Calculations on Co2Cr2Nb2O9 (Cc, no. 9) with PBE+U yield a ΔEf of -2.3 eV atom⁻¹.

Calculations on AsGa2P (Pmn2_1, no. 31) ((001) plane strained biaxially by -1%) with r2SCAN yield a minimum optical phonon frequency ω_min at the Γ point (imaginary modes negative) of 77.64 1/cm, an average high-frequency dielectric constant of 10.26 and a directionally averaged long-wavelength refractive index of 3.203.

With PBE, we obtain for ScAlO3 (scandium aluminate) (Cm, no. 8) (constrained to the InAlO3 lattice) a calculated minimum direct energy gap of 4.281 eV.

Calculations on Fe3Pt4Ni5 (Pmmm) (+2.4% uniaxial strain along [001]) with MACE-MPA-0 (machine-learned potential) yield an E_strained − E_unstrained of 4.158 meV atom⁻¹ and a longitudinal stress in uniaxial tension (+) or compression (−) of 4.342 GPa.

With PBEsol, we obtain for GeNi2Si (Pmc2_1, no. 26) (constrained to the Pt2GeSi lattice) a density of states N(E) averaged over approximately EF ± 0.2 eV of 0.389 states/eV per atom.

Calculations on Y2MnO4 (Cmce) with r2SCAN yield a magnetic moment per atom of 0.0 Bohr magnetons per atom.

Calculations on InNbO4 (P-4m2) (at 6 GPa) with PBEsol yield an orientationally averaged effective hole mass (harmonic average) of 1.501 m0.

Calculations on Ti6VSiC4 (P-6m2) with WC (remark: doubtful: the run may have ended in a false, metastable or unconverged electronic or spin state) yield a density of states N(E) averaged over approximately EF ± 0.4 eV of 0.526 states/eV per atom and a highest spin magnetic moment among all atomic sites of 0.007 μB.